Simulation summary

* cesium rubidium gold antimonide (CsRbAuSb) [P2₁/m, No. 11]: SevenNet-0+D3(BJ) (machine-learned potential) (remark: doubtful: it relaxed to a cell whose proportions differ from the given one's by over 8%) lowest optical phonon at the zone centre (negative if imaginary) 21.06 cm⁻¹
* HgSc₂SeTe₃ [P1, No. 1], lattice parameters set to HgAl₂SeTe₃ values: DFT (PBEsol) lowest optical phonon at the zone centre (negative if imaginary) 23.16 cm⁻¹